Calculated properties

TiHf2NbSi4 [Pmmm] was studied in MACE-MPA-0 (machine-learned potential) (remark: without LO-TO splitting), where its highest zone-center phonon equals 365 cm⁻¹. Within DFT (r2SCAN), HfTi3Si4 [P21/m] (-2.25% uniaxial strain along [100]) is found to have a volume of 15.2 Å³ per atom. Within revPBE, YAlN₂ (yttrium aluminum nitride) [R3̄m] is found to have a volume of 11.7 Å³ per atom. WMoSe₃Te [P3m1] (uniaxial [11̄00] strain of -3%) was studied in HSE06@PBE, where its calculated band gap equals 1.10 eV. YAl₂BN₄ [P3m1] was studied in rev-vdW-DF2, where its density equals 4.738 g/cm³, its mean distance to the nearest neighbour equals 2.042 Å, its lattice constant a equals 2.914 Å, its lattice constant c equals 9.997 Å and its mean distance from the Y site to its 3 nearest neighbours equals 2.340 Å. Cs₂BiSbO₄ [C2] (C2 site ordering, fraction of unlike pairs = 33%) was studied in PBE+D3 (remark: doubtful), where its hole mass (harmonic mean over directions) equals 2.792 m_e. HfSiO₄ [I4̄m2] (-0.75% biaxial strain parallel to (001)) was studied in DFT (LDA), where its energy relative to the unstrained cell equals 1.384 meV/atom and its mean in-plane stress, positive in tension equals -2.674 GPa. Within revPBE, TaSiGe2 [P-4m2] is found to have a density of states within about 0.2 eV of the Fermi level of 0.787 states/eV per atom and a mean Fermi velocity of 3.213 10⁵ m/s.